First-principles data

ωB97M-V//ωB97X-D3(BJ) gives gaseous RuMe⁻ (triplet, anion of: methylruthenium) (remark: the singlet is spin-contaminated, so the true gap is probably about twice this; spin-contaminated) a ΔE(triplet → singlet) excluding zero-point energy of 0.51 eV.